We ran HSE on the point defect Au<sub>Cu</sub> in delafossite ScCuO<sub>2</sub> (R-3m) (12.5% Au substitution) and found that its lattice parameter along the a axis is 3.225 angstrom, its length of lattice vector c is 17.20 angstrom, its mean dopant–neighbour distance over the 2 closest atoms is 1.976 angstrom and its volumetric strain based on volume per atom is 1.024 %. We ran r²SCAN on CoCu3Al5 (I-4m2) and found that its magnetization M is 0.18 μ_B/atom. We ran MACE-MPA-0 (machine-learned potential) on LaScNiP2 (P63mc) and found that its lowest optical phonon frequency at Γ (imaginary shown as negative) is 73.56 cm^-1. When the point defect La<sub>Nb</sub> in cubic Laves phase NbCo<sub>2</sub> (1 of 8 replaced) is calculated with HSE, the density of states within about 0.4 eV of the Fermi energy is 0.782 states/eV per atom. We ran DFT-LDA on Sn<sub>6</sub>GeSi<sub>5</sub> (Pm) and found that its density of states within about 0.4 eV of the Fermi energy is 0.077 states/eV per atom. We ran mBEEF on the point defect Hg<sub>In</sub> (next to 1 As and 5 Sb) in In<sub>7</sub>As<sub>3</sub>Sb<sub>4</sub> (C2/m) (1 of 21 replaced) and found that its density of states within about 0.4 eV of the Fermi energy is 0.506 states/eV per atom. When a neutral Tl vacancy (12-fold site) in Tl5Te2Br (I4/mcm) (32-atom cell, from the pure elements) is calculated with r2SCAN+rVV10 (remark: doubtful: a label or description may not fit the structure that was computed), the E<sub>form</sub> is 1.09 eV. We ran SOGGA on the point defect Ga<sub>Si</sub> in BaCo<sub>2</sub>Si<sub>2</sub> (I4/mmm) (1 of 10 replaced) and found that its density of states within about 0.4 eV of the Fermi energy is 0.466 states/eV per atom. When the (001) surface of Pd8AuIn2 (Immm) (6.0 Å film) is calculated with r2SCAN+SOC, the WF is 4.72 eV. When BaAgPb<sub>6</sub> (P4/mmm) is calculated with GGA-PBEsol, the computed bandgap energy is 0.00 eV. When BaAg<sub>2</sub>BiAs (P4/nmm) is calculated with HSE (remark: doubtful: it includes the strain energy of another functional's geometry), the enthalpy of formation is -0.54 eV/atom. When the point defect Ga<sub>Al</sub> (site 2 of 2) in La<sub>12</sub>AgAl<sub>3</sub> (P4/mmm) (1 of 6 replaced) is calculated with r²SCAN, the lattice parameter along the a axis is 4.968 angstrom, the length of lattice vector c is 20.01 angstrom, the mean dopant–neighbour distance over the 12 closest atoms is 3.501 angstrom and the volumetric strain based on volume per atom is -0.378 %. When a La<sub>2</sub>O(110) slab (P4/mmm) (film 12.8 angstroms in thickness) is calculated with r²SCAN, the density of states within about 0.2 eV of the Fermi energy is 0.880 states/eV per atom. We ran MEAM (force field) on VPd<sub>7</sub> (I4/mmm) and found that its modulus of rigidity (Hill average) is 57.09 GPa, its Hill Young's modulus E<sub>H</sub> is 156.9 GPa, its second-order elastic constant C<sub>11</sub> is 251.8 GPa, its second-order elastic constant C<sub>12</sub> is 184.4 GPa, its second-order elastic constant C<sub>13</sub> is 186.4 GPa and its second-order elastic constant C<sub>33</sub> is 258.3 GPa. When the (100) surface of Ca2ZrO4 (Pbam) (5.7 Å film) is calculated with HSE, the nearest-neighbor distance averaged over all atoms is 2.108 angstrom, the slab thickness between the outermost nuclei is 4.775 angstrom and the separation of the closest pair of atoms is 1.966 angstrom. We ran r2SCAN+SOC on Hg substituting for Zn in Mg3Pt4Zn (C2/m) (1 in 4) and found that its energy of substitution is 1.17 eV. We ran HSE on an In<sub>3</sub>PSb<sub>2</sub>(11-20) slab (P-3m1) (film 8.0 angstroms in thickness) and found that its computed bandgap energy is 0.00 eV. We ran r²SCAN on the point defect Bi<sub>Ru</sub> in Ruddlesden–Popper SRO327 (Ccce) (1 of 8 replaced) and found that its lattice parameter along the a axis is 5.594 angstrom, its length of lattice vector b is 20.75 angstrom, its length of lattice vector c is 5.567 angstrom, its mean dopant–neighbour distance over the 6 closest atoms is 2.131 angstrom and its volumetric strain based on volume per atom is 2.657 %. We ran r²SCAN on a (101) slab of V<sub>8</sub>Pt (slab thickness ca. 11 Å, Miller indices {310} in the underlying cubic lattice, Ta substitution at the outermost V positions) and found that its density of states within about 0.2 eV of the Fermi energy is 0.930 states/eV per atom. When KTlO<sub>2</sub> (R-3m) is calculated with DFT-LDA, the computed E<sub>g</sub> (direct) is 0.994 eV. When the point defect Sb<sub>Se</sub> in CdZn<sub>7</sub>S<sub>7</sub>Se (P3m1) (1 of 4 replaced) is calculated with SOGGA (remark: doubtful: the moment doesn't fit the electron count, so bands are partly filled on this k-mesh), the net spin magnetization integrated over the cell is 0.571 μ_B and the largest on-site spin moment is 0.131 μ_B. When Bi2In2Te5S (Pm) is calculated with rVV10, the enthalpy of formation is -0.26 eV/atom. We ran r²SCAN on a two-dimensional structure of tungsten(IV) telluride and found that its conduction band minimum below the vacuum level is 3.74 eV. We ran r²SCAN on the point defect V<sub>Pb</sub><sup>0</sup> (site 1 of 6) in Pb<sub>6</sub>Cd<sub>2</sub>SeTe<sub>7</sub> (Pm) (32-atom supercell, elemental reference states) and found that its E<sub>form</sub> is 1.97 eV. When ErTiSi (P4/nmm) is calculated with mBEEF, the magnetization M is 1.15 μ_B/atom. We ran r²SCAN on Ca3Mg2Al7 (C2/m) and found that its density of states within about 0.4 eV of the Fermi energy is 0.390 states/eV per atom. When Fe<sub>6</sub>CoPd<sub>3</sub>Ni<sub>2</sub> (P4mm) is calculated with r²SCAN, the second-order elastic constant C<sub>13</sub> is 149.5 GPa, the second-order elastic constant C<sub>33</sub> is 261.4 GPa, the second-order elastic constant C<sub>44</sub> is 96.50 GPa, the largest on-site spin moment is 3.248 μ_B and the Poisson's ratio (Voigt–Reuss–Hill average) is 0.318. We ran TM on the point defect Ge<sub>Zn</sub> (6-fold site) in Hf<sub>3</sub>Zn<sub>3</sub>N (Fd-3m) (1 of 12 replaced) and found that its density of states within about 0.4 eV of the Fermi energy is 0.555 states/eV per atom. We ran HSE on the (001) surface of PdBiSe (P213) (6.4 Å film) (remark: doubtful: this k-mesh is coarse for a metal) and found that its conduction band minimum below the vacuum level is 4.23 eV. When the (010) surface of Ir5RhAl6 (Cmmm) (12.7 Å film) is calculated with MS0, the density of states within about 0.2 eV of the Fermi energy is 0.297 states/eV per atom. We ran r²SCAN on a neutral Zn vacancy (12-fold site) in Au2Zn2Al (P2/c) (30-atom cell) and found that its mean outward displacement of first-shell atoms from the defect site is -0.051 angstrom and its maximum change in position of a host atom is 0.112 angstrom. We ran GGA-PBEsol on a CoPt<sub>2</sub>Cu<sub>4</sub>(100) slab (Immm) (film 5.3 angstroms in thickness) and found that its density of states within about 0.2 eV of the Fermi energy is 0.820 states/eV per atom, its spin polarization P close to the Fermi level is -60.74 % and its largest on-site spin moment is 1.959 μ_B.